{"compound": "Cd4Al2Fe", "space_group": "C2/m", "method": "PBEsol", "reflectance at 589 nm [%]": 64.67, "refractive index at 589 nm": 4.652, "extinction coefficient at 589 nm": 4.551, "refractive index at 193 nm": 0.418, "extinction coefficient at 193 nm": 1.897}
{"compound": "Al4In3P2As5", "space_group": "Cm", "system": "neutral Al monovacancy (site 1 of 4), 42-atom cell, from the pure elements", "method": "r²SCAN+D4", "remark": "doubtful: it includes the strain energy of another functional's geometry", "formation energy [eV]": 4.81}
{"compound": "ZnIrLa", "space_group": "P31m", "system": "substitutional Al on the Zn site, 1 in 9", "method": "PBEsol", "substitution energy [eV]": -0.75}
{"compound": "CuScOS(100)", "space_group": "P4/nmm", "system": "7.2 Å film", "method": "HSE06", "remark": "doubtful: the cells may differ in a second way, such as a distortion that only some of them made, so their differences needn't come from the stated change", "electron affinity [eV]": 2.04}
{"compound": "SnCu2Pd2(100)", "space_group": "C2/m", "system": "12.6 Å film", "method": "PBEsol", "work function [eV]": 4.57}
{"compound": "Cu4SiGeTe6", "space_group": "Cm", "method": "PET-MAD-S 1.6 (machine-learned potential)", "bulk modulus [GPa]": 55}
{"compound": "Pb2CdSeTe2", "space_group": "C2/m", "method": "r2SCAN", "calculated band gap [eV]": 0.45}
{"compound": "Al4Cu5", "space_group": "I4/mmm", "method": "PBEsol", "formation energy [eV per atom]": -0.16}
{"compound": "ordered In0.5Ga0.5N", "space_group": "Cc", "system": "neutral N monovacancy (site 2 of 4), 32-atom cell, from the pure elements", "method": "r²SCAN+D3(BJ)-ATM", "formation energy [eV]": 3.23}
{"compound": "MgBeSe2", "space_group": "Cm", "system": "Cl substituting for Se (next to 1 Be), 1 in 24", "method": "PBEsol", "net spin moment of the cell [μB]": 1, "largest spin moment on one atom [μB]": 0.158}
{"compound": "Al2Fe3(010)", "space_group": "Fdd2", "system": "6.1 Å film", "method": "HISS", "remark": "doubtful: the cells may differ in a second way, such as a distortion that only some of them made, so their differences needn't come from the stated change", "density of states within about 0.2 eV of the Fermi level [states/eV per atom]": 0.257, "spin polarisation near the Fermi level [%]": 5.65, "largest spin moment on one atom [μB]": 3.050}
{"compound": "V2Zn2MgO8", "space_group": "C2/m", "method": "LDA", "remark": "doubtful", "mean electron effective mass [electron masses]": 3.76}